Simulation summary

* Ga2InN3 [P-3m1], (10-10) surface, 5.3 Å film: LDA theoretical E_gap 0.00 eV
* ordered Si₀.₂₅Ge₀.₇₅ [Cmcm]: HSEsol theoretical E_gap 0.91 eV